Simulation summary

AgInS2 (P-4m2, tetragonal) by hybrid DFT (HSE06) → computed band gap 1.37 eV [experimental value: AgInS2 (chalcopyrite, I-42d): band gap = 1.87 eV (300 K)]
Pt5Cd (C2/m, monoclinic) by r2SCAN+SOC (remark: doubtful: it includes the strain energy of another functional's geometry) → formation energy -0.13 eV per atom
In3Ga2Al2P7 (I-4m2, tetragonal) by DFT-PBEsol → formation energy -0.35 eV per atom
Zr2ZnN (R-3m, rhombohedral) by r2SCAN+D3(BJ)-ATM → density of states within about 0.2 eV of the Fermi level 0.465 states/eV per atom, mean Fermi velocity 3.988 10⁵ m/s
tetragonal TlInTe2, under 3 GPa by rSCAN → computed smallest direct gap 0.729 eV
V2Si (I4/mcm, tetragonal) by DFT (LDA) → volume 12.7 Å³ per atom
Ga2Si2O7 (Fd-3m), on the lattice of In2Si2O7 by hybrid DFT (HSE06) → computed smallest direct gap 3.026 eV
Ir2RhNi (I-4m2, tetragonal) by DFT-PBEsol → density of states within about 0.2 eV of the Fermi level 1.216 states/eV per atom, mean Fermi velocity 3.571 10⁵ m/s, shear modulus (Hill average) 175.2 GPa, Young's modulus (Hill average) 446.0 GPa, elastic constant C11 482.8 GPa, elastic constant C12 252.3 GPa
Ga4N3Sb (P3m1, trigonal) by BEEF-vdW → volume 16.4 Å³ per atom
full-Heusler VRu2Si, under 7.5 GPa by HISS (remark: not the ground state) → computed band gap 0.00 eV
HfZrIr2As2 (P-4m2, tetragonal) by DFT (r2SCAN) → lowest optical phonon at the zone centre (negative if imaginary) 104.8 cm⁻¹
Ag2Sb (Fm-3m, cubic), lattice fixed to that of Rh2Sb by DFT (LDA) → density of states within about 0.2 eV of the Fermi level 0.287 states/eV per atom, mean Fermi velocity 11.67 10⁵ m/s
Ba2AuSb (P4/mmm, tetragonal) by vdW-DF3-opt1 → volume 33.6 Å³ per atom
MoRh2Al (P4/mmm, tetragonal) by vdW-DF-C09 (remark: doubtful: it includes the strain energy of another functional's geometry) → formation energy -0.60 eV per atom
Sr2CuAgF8 (Fmmm, orthorhombic) by HSEsol → mean electron effective mass 1.92 electron masses
Pb3Sn2SeTe4 (R-3m), -0.8% biaxial strain in the (11-20) plane by hybrid DFT (HSE06) (remark: without LO-TO splitting) → highest zone-center phonon frequency 140 cm⁻¹
La4Pt4SbP3 (Imm2, orthorhombic), lattice fixed to that of La4Pt4SbAs3 by r2SCAN-L → density of states within about 0.4 eV of the Fermi level 0.377 states/eV per atom
Pb2Ge3 (Imma) by DFT-PBEsol → volume 29.7 Å³ per atom
TaAu2 (P63/mmc, hexagonal) by DFT-PBEsol → density of states within about 0.2 eV of the Fermi level 0.627 states/eV per atom, shear modulus (Hill average) 49.69 GPa, Young's modulus (Hill average) 138.1 GPa, elastic constant C11 302.2 GPa, elastic constant C12 208.4 GPa, elastic constant C13 131.8 GPa
hexagonal GeO2, uniaxially strained by +1.6% along [1-100], zero transverse strain by DFT (r2SCAN) → mean distance to the nearest neighbour 1.743 Å, shortest distance from O to its first shell of neighbours 1.743 Å, longest distance from O to its first shell of neighbours 1.749 Å
MgFeNi2C (P4/mmm, tetragonal) by DFT (r2SCAN) (remark: doubtful) → lowest optical phonon at the zone centre (negative if imaginary) 154.7 cm⁻¹
Ba3Ti2O7 (Fmm2, orthorhombic), [010] axis strained uniaxially by -0.75% by DFT (r2SCAN) → energy relative to the unstrained cell 0.388 meV/atom, uniaxial stress, positive in tension -1.171 GPa
LaGa2Al4 (Cmmm) by DFT-PBEsol → volume 18.9 Å³ per atom
ordered Ba0.5Ca0.5Si2 (C2221, orthorhombic) by DFT (r2SCAN) → formation energy -0.40 eV per atom
RbGaBr2Cl (P-1) by DFT (r2SCAN) → highest zone-centre vibration of the computed cell 343.0 cm⁻¹, energy of mixing from RbGaCl3 and RbGaBr3 in the C2/m structure -0.680 meV/atom
ordered AgZn0.5Cd0.5 (I-4m2, tetragonal), lattice fixed to that of Ag2ZnIn by DFT-PBEsol → density of states within about 0.2 eV of the Fermi level 0.288 states/eV per atom, mean Fermi velocity 12.69 10⁵ m/s, Drude plasma energy (mean over directions) 8.845 eV, Drude plasma energy (in the basal plane) 9.039 eV, Drude plasma energy (along c) 8.444 eV, resistivity times mean free path, ρλ (mean over directions) 8.652 10⁻¹⁶ Ω m²
TiAu4 (I4/m, tetragonal), +0.8% (110) biaxial strain by EAM (force field) → energy relative to the unstrained cell 0.681 meV/atom, mean in-plane stress, positive in tension 0.766 GPa
Janus SnSSe, [11-20] axis strained uniaxially by +3% by PET-OMAD-S+D3(BJ) (machine-learned potential) (remark: doubtful: it relaxed to a cell whose proportions differ from the given one's by over 8%) → energy relative to the unstrained cell 5.380 meV/atom, uniaxial stress, positive in tension 2.526 GPa
AuSnSb (F-43m, cubic) by rSCAN (remark: doubtful) → density of states within about 0.2 eV of the Fermi level 0.328 states/eV per atom
Mo3AlGa2Sb3 (Fmm2, orthorhombic) by HISS → volume 16.7 Å³ per atom
FePt2Ni (P4/mmm, tetragonal), [001] axis strained uniaxially by -1.5% by hybrid DFT (HSE06) (remark: without LO-TO splitting) → highest zone-center phonon frequency 250 cm⁻¹
AgIn (P21/m, monoclinic) by HISS → computed band gap 0.00 eV